Computed values

1. Zr2VCN2 (I4mm), using the Ti2VCN2 cell parameters: DFT-PBEsol DOS within ~0.2 eV of E_F 0.392 states/eV per atom, intraband plasma frequency ω_p (isotropic average) 5.800 eV, basal-plane Drude plasma energy ħω_p 6.599 eV, c-axis Drude plasma frequency 3.719 eV, ρ_0λ averaged over transport directions 8.083 10⁻¹⁶ Ω m², basal-plane ρλ 6.399 10⁻¹⁶ Ω m²
2. β1-Cu3Al, pressurized to 5 GPa: DFT-PBE DOS within ~0.2 eV of E_F 0.270 states/eV per atom, average Fermi velocity 11.73 10⁵ m/s
3. Zn2Pb (Fm-3m): DFT (LDA) DOS within ~0.2 eV of E_F 0.275 states/eV per atom, average Fermi velocity 10.96 10⁵ m/s, second-order elastic constant C11 43.56 GPa, second-order elastic constant C12 55.15 GPa, second-order elastic constant C44 -6.02 GPa
4. fluorite-type AuGa2: DFT (LDA) DOS within ~0.2 eV of E_F 0.302 states/eV per atom, average Fermi velocity 11.60 10⁵ m/s
5. GaAlAs2 (R-3m): DFT-PBE DOS within ~0.2 eV of E_F 0.502 states/eV per atom, average Fermi velocity 7.282 10⁵ m/s
6. bcc Nb: LAK DOS within ~0.2 eV of E_F 1.494 states/eV per atom, average Fermi velocity 5.552 10⁵ m/s, G_Hill 24.11 GPa, modulus of elasticity (Hill average) 68.83 GPa, second-order elastic constant C11 222.2 GPa, second-order elastic constant C12 126.7 GPa; vs measured: shear modulus = 37.5 GPa (bcc, polycrystal, 298 K, commercial purity), Young's modulus = 105 GPa (bcc), C11 = 246.5 GPa (bcc, single crystal, 300 K, adiabatic), C12 = 135 GPa (bcc)
7. B1 LaTe: PBEsol+SOC DOS within ~0.2 eV of E_F 0.675 states/eV per atom, average Fermi velocity 6.494 10⁵ m/s
8. CaSi2 (I4/mmm): DFT-PBEsol DOS within ~0.2 eV of E_F 0.403 states/eV per atom, average Fermi velocity 6.820 10⁵ m/s